DFT results

Compound, Symmetry, Case, Theory, Result
L12 Fe3Ge, -, "zirconium at the iron position, with 16.7% zirconium", MS-PBEl, density of electronic states g(E) within roughly 0.4 eV on either side of the Fermi level 0.695 states/eV per atom; spin polarisation in the vicinity of the Fermi level -18.89 %; total magnetization of the cell 8.34 μB; max. atomic spin moment ms 2.648 μB
ordered Hf0.2Zr0.8C, "I4/mmm, tetragonal", -, r2SCAN meta-GGA, density of electronic states g(E) within roughly 0.4 eV on either side of the Fermi level 0.125 states/eV per atom
AlGa7N6P2, "P3m1, trigonal", "sulfur at the phosphorus position (next to 1 Al and 3 Ga), substituted fraction x = 1/8", r2SCAN meta-GGA, density of electronic states g(E) within roughly 0.4 eV on either side of the Fermi level 0.061 states/eV per atom
Co3FeSc2, "P63/mmc, hexagonal", -, DFT (PBEsol), density of electronic states g(E) within roughly 0.4 eV on either side of the Fermi level 1.123 states/eV per atom; spin polarisation in the vicinity of the Fermi level -29.27 %; Hill shear modulus 56.26 GPa; isotropic Young's modulus in the Voigt–Reuss–Hill (VRH) scheme 149.4 GPa; elastic stiffness coefficient c11 223.9 GPa; elastic stiffness coefficient c12 113.5 GPa
fluorite-type VH2, -, "tungsten at the vanadium position, substituted fraction x = 1/16", HSE06 hybrid DFT, density of electronic states g(E) within roughly 0.4 eV on either side of the Fermi level 0.400 states/eV per atom
Mg3YCu8, P1, -, optB88-vdW, density of electronic states g(E) within roughly 0.4 eV on either side of the Fermi level 0.452 states/eV per atom
YPd9In2, P4/mmm, "Cu substituting for Pd (site 4 of 4), 1 in 18", r2SCAN+rVV10, density of electronic states g(E) within roughly 0.4 eV on either side of the Fermi level 0.548 states/eV per atom
SnAu7Ba2, "P-4m2, tetragonal", "germanium at the tin position, substituted fraction x = 1/4", r2SCAN+SOC, density of electronic states g(E) within roughly 0.4 eV on either side of the Fermi level 0.344 states/eV per atom